Calculated properties

Q: What does DFT (r2SCAN) give for Co substituting for Fe (site 2 of 2) in MnFe₃Al₄ [P4/mmm] (1/12 substitution) (remark: doubtful: the cells may be in different spin or electronic states, so their differences needn't come from the stated change)?
A: The density of states within about 0.4 eV of the Fermi energy is 0.637 states/eV per atom, the spin polarization near EF is -33.92 %, the total spin magnetic moment of the cell is 20.24 μ_B and the maximum atom-resolved spin moment is 3.072 μ_B.

Q: What does DFT (r2SCAN) give for Cu substituting for Mn (site 2 of 4) in Nb₃WMn₈ [P3m1] (1/24 substitution)?
A: The density of states within about 0.4 eV of the Fermi energy is 1.252 states/eV per atom.

Task: estimate the r2SCAN+SOC result for a neutral Cu-site vacancy in ZrCuAl₂ [P4/mmm] (32 atoms/cell).
Answer: density of states within about 0.4 eV of the Fermi energy 0.401 states/eV per atom

Q: What does DFT (r2SCAN) give for LaCuZnGa2 [I-4m2]?
A: The density of states within about 0.4 eV of the Fermi energy is 0.400 states/eV per atom.

Q: What does HSE12+SOC give for PtNi2B [Cmcm]?
A: The density of states within about 0.4 eV of the Fermi energy is 0.291 states/eV per atom.

Task: estimate the vdW-DF3-opt1 result for TaNb₁₄Mo [P4/mmm].
Answer: density of states within about 0.4 eV of the Fermi energy 1.375 states/eV per atom

Task: estimate the HSE12 result for MgYAg [P-62m].
Answer: density of states within about 0.4 eV of the Fermi energy 0.602 states/eV per atom

Q: What does hybrid DFT (HSE06) give for Cd substituting for Ag in ScPd₂Ag [P4/mmm] (1/8 substitution)?
A: The density of states within about 0.4 eV of the Fermi energy is 0.433 states/eV per atom.

Task: estimate the HSE12s result for Sn substituting for Ga in LaZn₅Ga₂ [Immm] (1/8 substitution).
Answer: density of states within about 0.4 eV of the Fermi energy 0.228 states/eV per atom

Q: What does DFT (PBEsol) give for Te substituting for S (4-fold site) in Zr₅S₈ [R3̄m] (1/32 substitution)?
A: The density of states within about 0.4 eV of the Fermi energy is 0.415 states/eV per atom.

Q: What does SOGGA11 give for vanadium substituting for Ti in NiAs-type titanium monoselenide (1/18 substitution)?
A: The density of states within about 0.4 eV of the Fermi energy is 0.761 states/eV per atom.

Q: What does DFT (PBEsol) give for Co2PtTe4 [Fd-3m]?
A: The density of states within about 0.4 eV of the Fermi energy is 0.427 states/eV per atom.

Task: estimate the rev-vdW-DF2 result for Ru substituting for Nb in 1T-niobium disulphide [P3̄m1] (1/9 substitution).
Answer: density of states within about 0.4 eV of the Fermi energy 0.407 states/eV per atom

Task: estimate the DFT (PBEsol) result for NbCo₄Pt [F4̄3m].
Answer: density of states within about 0.4 eV of the Fermi energy 1.387 states/eV per atom, spin polarization near EF -54.98 % and maximum atom-resolved spin moment 1.225 μ_B

Q: What does DFT (PBEsol) give for ZrTl₂Ga [Fmmm]?
A: The density of states within about 0.4 eV of the Fermi energy is 0.385 states/eV per atom, the GH is 45.35 GPa, the VRH-averaged elastic modulus E is 115.5 GPa, the Hill-averaged Poisson ratio is 0.274, the vL (polycrystal) is 3.617 km s⁻¹ and the polycrystalline transverse sound velocity is 2.020 km s⁻¹.

Task: estimate the DFT (LDA) result for Ca₂Ir₃AuGe₄ [P4̄m2].
Answer: density of states within about 0.4 eV of the Fermi energy 0.561 states/eV per atom